Calculated properties

compound & system & theory & remark & result \\
\hline
gaseous Ta(NtBu)(NMe2)3 & name: (tert-butylimido)tris(dimethylamido)tantalum & PBE0-D3(BJ)//ωB97X-D3(BJ) & not checked against measurements & first vertical ionization energy 6.96 eV; IE_ad 6.81 eV \\
gaseous Ti(OMe)4 & name: tetramethoxotitanium & PBE0-D3(BJ)//ωB97X-D3(BJ) & not checked against measurements & first vertical ionization energy 9.29 eV; IE_ad 8.69 eV; adiabatic electron affinity (AEA) 0.32 eV; anion VDE 1.15 eV \\
gaseous InH(NMe3) & name: hydrido(trimethylamine)indium & CCSD(T)//ωB97X-D3(BJ) & not checked against measurements & first vertical ionization energy 6.97 eV; IE_ad 6.73 eV \\
gaseous Ru(OH)3 & name: trihydroxoruthenium & CCSD(T)//ωB97X-D3(BJ) & not checked against measurements & first vertical ionization energy 8.72 eV; IE_ad 8.50 eV; VEA 1.35 eV \\
gaseous RuO(OH)2 & name: dihydroxooxoruthenium & PBE0-D3(BJ)//ωB97X-D3(BJ) & not checked against measurements; a ground state's spin is unsure & first vertical ionization energy 9.61 eV; IE_ad 9.24 eV; VEA 1.78 eV; adiabatic electron affinity (AEA) 1.96 eV \\
gaseous NbH4 & name: niobium tetrahydride & PBE0-D3(BJ)//ωB97X-D3(BJ) & not checked against measurements & first vertical ionization energy 8.39 eV; AIE (cation rearranges) 7.61 eV; VEA 1.52 eV; adiabatic electron affinity (AEA) 1.74 eV; anion VDE 1.85 eV \\
gaseous Si(SiCl3) & name: (trichlorosilyl)silicon & CCSD(T)//ωB97X-D3(BJ) & not checked against measurements & first vertical ionization energy 7.78 eV; AIE (cation rearranges) 7.41 eV; VEA 1.34 eV; adiabatic electron affinity (AEA) 2.50 eV; anion VDE 2.84 eV \\
gaseous WO2Cl2 & name: dichlorodioxotungsten & r²SCAN-D4//ωB97X-D3(BJ) & not checked against measurements & first vertical ionization energy 11.43 eV; IE_ad 11.22 eV; VEA 1.37 eV; adiabatic electron affinity (AEA) 2.01 eV; anion VDE 2.68 eV \\
gaseous MoF4Cl & name: chlorotetrafluoromolybdenum & CCSD(T)//ωB97X-D3(BJ) & not checked against measurements; a large triples correction & first vertical ionization energy 10.02 eV \\
gaseous SiHFBrI & name: bromofluoroiodosilane & CCSD(T)//ωB97X-D3(BJ) & - & first vertical ionization energy 10.18 eV; IE_ad 9.94 eV \\
gaseous SnCl3(OSiMe3) & name: trichloro(trimethylsiloxo)tin & B2GP-PLYP-D3(BJ)//ωB97X-D3(BJ) & not checked against measurements & first vertical ionization energy 10.37 eV; IE_ad 9.30 eV; VEA 0.96 eV; adiabatic electron affinity (AEA) 2.28 eV; anion VDE 3.63 eV \\
gaseous PH2(SH) & name: (sulfanyl)phosphine & B2GP-PLYP-D3(BJ)//ωB97X-D3(BJ) & not checked against measurements & first vertical ionization energy 9.83 eV; IE_ad 8.96 eV; adiabatic electron affinity (AEA) 0.04 eV; anion VDE 1.42 eV \\
gaseous RuCl2(CO)2 & name: dicarbonyldichlororuthenium & PBE0-D3(BJ)//ωB97X-D3(BJ) & not checked against measurements & first vertical ionization energy 9.51 eV; VEA 2.11 eV; adiabatic electron affinity (AEA) 3.20 eV; anion VDE 4.45 eV \\
gaseous Mo(OH) & name: hydroxomolybdenum & B2GP-PLYP-D3(BJ)//ωB97X-D3(BJ) & not checked against measurements & first vertical ionization energy 7.53 eV; IE_ad 7.46 eV; VEA 0.60 eV; adiabatic electron affinity (AEA) 0.64 eV; anion VDE 0.65 eV \\
gaseous Sb(OEt)3 & name: triethoxoantimony & PBE0-D3(BJ)//ωB97X-D3(BJ) & not checked against measurements & first vertical ionization energy 9.06 eV; AIE (cation rearranges) 8.22 eV; adiabatic electron affinity (AEA) 0.32 eV; anion VDE 2.12 eV \\
gaseous CoF3 & name: cobalt trifluoride & r²SCAN-D4//ωB97X-D3(BJ) & not checked against measurements & first vertical ionization energy 12.45 eV; VEA 2.76 eV; adiabatic electron affinity (AEA) 3.14 eV; anion VDE 3.69 eV \\
gaseous Sn(OtBu)2 & name: bis(tert-butoxo)tin & B2GP-PLYP-D3(BJ)//ωB97X-D3(BJ) & not checked against measurements & first vertical ionization energy 8.88 eV; IE_ad 8.52 eV; VEA 0.31 eV; adiabatic electron affinity (AEA) 0.61 eV; anion VDE 0.89 eV \\
gaseous TiF2 & name: titanium difluoride & PBE0-D3(BJ)//ωB97X-D3(BJ) & - & first vertical ionization energy 8.13 eV \\
gaseous BS & name: boron monosulfide & ωB97M-V//ωB97X-D3(BJ) & not checked against measurements & first vertical ionization energy 11.22 eV; IE_ad 11.05 eV; VEA 2.30 eV; anion VDE 2.51 eV \\
gaseous SeO(OH)2 & name: dihydroxooxoselenium & ωB97M-V//ωB97X-D3(BJ) & not checked against measurements & first vertical ionization energy 10.89 eV; IE_ad 10.49 eV; adiabatic electron affinity (anion is a weakly bound complex of fragments) 1.80 eV; anion vertical detachment energy (anion consists of loosely bound fragments) 2.84 eV \\
gaseous FeCl2(CO)3 & name: tricarbonyldichloroiron & ωB97M-V//ωB97X-D3(BJ) & not checked against measurements; a ground state's spin is unsure & first vertical ionization energy 9.21 eV; IE_ad 8.87 eV; VEA 1.45 eV \\
gaseous MgMe(OH) & name: hydroxo(methyl)magnesium & CCSD(T)//ωB97X-D3(BJ) & not checked against measurements & first vertical ionization energy 9.74 eV; IE_ad 8.96 eV; adiabatic electron affinity (AEA) 0.15 eV; anion VDE 0.61 eV \\
gaseous CFCl2Br & name: bromodichlorofluoromethane & B2GP-PLYP-D3(BJ)//ωB97X-D3(BJ) & - & first vertical ionization energy 11.08 eV \\
gaseous AsFCl2 & name: dichlorofluoroarsine & PBE0-D3(BJ)//ωB97X-D3(BJ) & - & first vertical ionization energy 11.09 eV \\